Simulation summary

With r2SCAN+rVV10, we obtain for Mg$_{5}$CrAs$_{4}$ (space group No. 59) a magnetic moment per atom of 0.00 μB/atom. Calculations on ZrFe$_{2}$Co$_{2}$Al$_{8}$ (space group No. 129) with r2SCAN yield a magnetic moment per atom of 0.00 μB/atom.